Computed values

| Crystal | Space group | System | Theory | Remark | Result |
|---|---|---|---|---|---|
| Nb2CO2 | - | freestanding sheet, strained -2% along both in-plane axes | PW91 | - | calculated E_gap 0.00 eV |
| InAlP2 | Pmc21 | - | TPSS | doubtful: it includes the strain energy of another functional's geometry | enthalpy of formation -0.41 eV/atom |
| Mg2SnCdS4 | P4/mmm | - | PBEsol | - | crystal density 4.275 g/cm³; average distance from each atom to its closest neighbor 2.639 Å; unit-cell edge length a 3.838 Å; c-axis lattice parameter 10.76 Å; average distance from the S site to its 6 nearest neighbors 2.706 Å |
| HfZr | P-6m2 | - | PET-MAD-S 1.6 (machine-learned potential) | - | wavenumber of the lowest-lying optical phonon at the Brillouin zone centre (negative if imaginary) 88.47 1/cm |